Computed values

crystal  symmetry  method  result  expt.
Hf1 N2 Sb1 Ti2  P6_3/mmc  r²SCAN  bulk modulus 191 GPa  -
MgAl2O4  Cmcm  HSE06  theoretical direct gap Eg^dir 7.18 eV; calculated density 3.98 g/cm^3; formation energy with respect to competing phases 107 meV atom⁻¹  MgAl2O4 (spinel, Fd-3m): density 3.57 g/cm³ (polycrystal, Raytran spinel)
Au2 Cd3 Hg2 Rh2  Cmmm  r²SCAN  calculated density 13.41 g/cm^3; cohesive energy per atom 2.52 eV atom⁻¹; DOS at the Fermi level 0.356 per eV per atom  -
N8 Re2 Zn5  P-42m  r²SCAN  modulus of rigidity 53 GPa; Young's modulus E 139 GPa  -
Al1 Cu6 Ni10 W1  Pmm2  r²SCAN  bulk modulus 204 GPa  -
Hf2 N2 Po1  P6_3/mmc  r²SCAN  modulus of rigidity 61 GPa; Young's modulus E 158 GPa  -
H1 O5 Ti1 V1 (010) surface  P2_1/c  r2SCAN+U+rVV10  IP 7.46 eV  -
magnesium orthogermanate  P4_122  r2SCANh  theoretical bandgap 5.60 eV  Mg2GeO4 (spinel, Fd-3m): optical gap 5.1 eV (film, spectroscopic ellipsometry)
Fe12 K1 Sn6  P-31m  r²SCAN  formation energy from the elements 0.10 eV atom⁻¹  -
Ga9 Sb7 Se9  R3  r2SCAN+D4  net spin moment 0.00 Bohr magnetons per atom  -
Ni1 Sc1 Si2 Ti1  Pmmn  r²SCAN  calculated density 4.63 g/cm^3; formation energy with respect to competing phases 87 meV atom⁻¹; cohesive energy per atom 5.32 eV atom⁻¹; DOS at the Fermi level 0.64 per eV per atom  -
Br2 Si1 Y2  P-3m1  r2SCAN+D4  calculated density 4.18 g/cm^3; formation energy with respect to competing phases -25 meV atom⁻¹  -